Calculated properties

formula, case, functional, remark, result
C2H4* -> CH2CH* + H* on γ-TiAl(110) with Al termination, -, RPBE//rev-vdW-DF2, "the reactant is unbound in this method, so this means little", activation barrier from the adsorbed reactant 0.44 eV
dissociation of adsorbed SiHN(CH3)2 into SiN(CH3)2* and H* on Si-terminated NiSi2(111), -, RPBE//rev-vdW-DF2, -, activation barrier from the adsorbed reactant 0.50 eV
CHOH* → COH* + H* on the Si-terminated tetragonal WSi2(112) surface, -, RPBE//rev-vdW-DF2, the surface itself rearranges, activation barrier from the adsorbed reactant 1.16 eV
dissociation of adsorbed SiClF2 into SiF2* and Cl* on Si-terminated TaSi2(10-12), -, rev-vdW-DF2, this method missed its lab check, activation barrier from the adsorbed reactant 0.22 eV
surface reaction CHNH_ads → CNH_ads + H_ads on single-crystal Ru(10-15), -, RPBE//rev-vdW-DF2, -, activation barrier from the adsorbed reactant 0.14 eV
Mo(NH2)Br4* → Mo(NH2)Br3* + Br* on the Mo/N-terminated β-Mo2N(001) surface, -, RPBE//rev-vdW-DF2, -, activation barrier from the adsorbed reactant 0.15 eV
splitting of BHOC(CH3)(CHC(CH3)(O))* on Rh(211) into co-product adsorbates acetylacetonate (acac*) and BH*, acac: acetylacetonate, RPBE//rev-vdW-DF2, a bond is so stretched that an adsorbate may be little more than its pieces; further bonds break past the saddle, activation barrier from the adsorbed reactant 0.58 eV
CHCHCHCHCHCHCC* dissociation into CHCHCHCC* and CHCHCH* on Cu(111), -, optB88-vdW//rev-vdW-DF2, the same calculation in rev-vdW-DF2 missed its lab check, activation barrier from the adsorbed reactant 1.44 eV
"Cl loss from SiClCH3* to give SiCH3* and Cl* on Si-terminated C49-TiSi2(021) (a axis shortest, b axis longest)", -, rev-vdW-DF2, this method missed its lab check, activation barrier from the adsorbed reactant 0.27 eV
CH3NH2* dissociation into CH3* and NH2* on Mo(321), -, r2SCAN+rVV10//rev-vdW-DF2, the same calculation in rev-vdW-DF2 missed its lab check, activation barrier from the adsorbed reactant 1.17 eV; energy of the transition state relative to the gas-phase reactant -0.32 eV
the reaction CH3CH(CH3)N* → CH3C(CH3)N* + H* on Al/Ni-terminated NiAl(110), -, RPBE//rev-vdW-DF2, -, activation barrier from the adsorbed reactant 1.00 eV
Ta(NH3)Cl4*-to-Ta(HCl)(NH2)Cl3* step on an ε-TaN(10-11) slab terminated by N atoms, -, rev-vdW-DF2, "this method missed its lab check; only an estimate, as no saddle converged; further bonds break past the saddle", activation barrier from the adsorbed reactant 1.85 eV